PdPt₂ [P3̄m1, No. 164] was studied in DFT (PBEsol), where its cell volume per atom equals 14.8 Å3/atom.
ordered SnS₀.₅Se₀.₅ [R3̄m, No. 166] was studied in DFT (PBE), where its density ρ equals 5.480 g/cm^3, its average nearest-neighbor distance equals 2.958 Å, its a-axis length equals 4.212 Å, its lattice parameter c equals 20.62 Å and its average of the 6 shortest interatomic distances from the Sn site equals 2.978 Å.
LaYAl₂O₆ [P4/mmm, No. 123] was studied in MACE-MPA-0+D3(BJ) (machine-learned potential), where its ΔHf equals -3.52 eV per atom.
InGaO₃ [R32, No. 155] was studied in r2SCAN+D3(BJ)-ATM, where its ΔHf equals -1.94 eV per atom.